Simulation summary

## ordered Hf₀.₅Ti₂.₅WC₄ [C2/m, monoclinic]
DFT (PBE) results
remark: without LO-TO splitting
highest-frequency Γ mode without LO–TO splitting: 726 cm^-1

## InSe, nanosheet
PBE0@PBE results
calculated lowest direct bandgap: 2.837 eV